Computed values

Ca2In4As3P (space group P3m1) | r2SCAN+rVV10 | magnetic moment 0.00 Bohr magnetons per atom
LaGaTeO6 (space group P312), (2-1-12) surface | DFT (r2SCAN) | ionization energy 6.89 eV
ScNb₃O₆ (space group No. 182) | hybrid DFT (HSE06) | magnetic moment 0.00 Bohr magnetons per atom
Bi2FeTa3O12 (space group Pc) | r2SCAN+U | enthalpy of formation -2.53 eV/atom
SbTe (space group No. 225) | r2SCAN+rVV10 | width of the energy window where the principal components of Re ε differ in sign 0.00 eV | C* value in CIELAB colour space 3 | L* 96 | a* (redness/greenness) 1 | CIELAB yellow-blue coordinate b* 2 | plasma energy (minimum over polarisation directions) 10.42 eV
ScSiB (space group No. 187), spin-orbit: if heavy | DFT (r2SCAN) | phonon-limited resistivity at 300 K along the most conductive direction (r2SCAN, with any spin-orbit correction) 18.60 μΩ cm | r2SCAN electrical resistivity anisotropy ratio (max/min, including any SOC correction) 1.30 | electron-phonon resistivity at 77 K in the Ziman approximation 1.30 μΩ cm | phonon-limited TCR at 300 K (r2SCAN, including any SOC correction) 0.447 % per K | τ_Drude (300 K, r2SCAN, SOC-corrected where applicable) 27.7 fs | unscreened free-carrier plasma energy (r2SCAN meta-GGA, any SOC correction included) 2.96 eV
Sr18NiTi6Ge2O36 (space group Fmmm) | DFT (r2SCAN) | bulk elastic modulus 137 GPa
Ca₂Mo₃O₈ (space group No. 186), temperature: 300, grain: 20 | Boltzmann equation in r2SCAN | mean κ_lat at T = 300 K obtained by solving the phonon Boltzmann equation with r2SCAN force constants 7.91 W m⁻¹ K⁻¹ | lattice thermal conductivity along the least conductive direction at 300 K (BTE, r2SCAN) 7.58 W m⁻¹ K⁻¹ | max-to-min anisotropy ratio of the phonon thermal conductivity at 300 K from r²SCAN BTE calculations 1.07 | mean relative spectral width of the phonon modes at 300 K from Boltzmann transport theory at the r²SCAN level 1.24 % | coherence fraction κC/(κP + κC) at 300 K from r2SCAN BTE calculations 5.39 % | average lattice thermal conductivity at 300 K for a grain size of 20 nm (r2SCAN) 3.1 W m⁻¹ K⁻¹
BaTlBi (space group No. 216) | r2SCAN+rVV10 | cell volume per atom 41.9 Å³/atom
zircon-type TbVO₄ | PBEsol, with the gap widened to HSE06's (remark: 4f levels left out) | electronic part of the relative permittivity after widening the bandgap to that of HSE06 3.8 | static dielectric constant ε0 with a scissor correction to the HSE06 gap 12.1
PtSn₃Se₄S₄ (space group No. 164) | r2SCAN+rVV10 | D_calc 5.85 g/cm^3 | energy relative to the most stable decomposition products 23 meV/atom | cohesive energy of the solid 3.78 eV/atom
CaTa₂N₄ (space group No. 12) | DFT (r2SCAN) | D_calc 8.03 g/cm^3 | energy relative to the most stable decomposition products 45 meV/atom | cohesive energy of the solid 6.66 eV/atom